{"formula": "O vacancy near the amorphous Al2O3/amorphous InGaZn4O7 interface", "case": "distance from interface 1 into the amorphous Al2O3: 0.7 Å", "xc": "DFT (r2SCAN)", "remark": "one site in one model; shallow levels aren't counted; includes a wider rearrangement of the stack; a lower structure may be missing", "stable charge across the gap of amorphous InGaZn4O7 [e]": 2}
{"formula": "interstitial H near the a-HfO2/a-InGaZn4O7 interface", "case": "depth of 6.4 Å in amorphous InGaZn4O7 from interface 2, 1 O neighbor(s) in charge state +1, 1 Ga neighbor(s) in charge state -1", "xc": "DFT (r2SCAN)", "remark": "one site in one model; shallow levels aren't counted", "stable charge across the gap of amorphous InGaZn4O7 [e]": 1}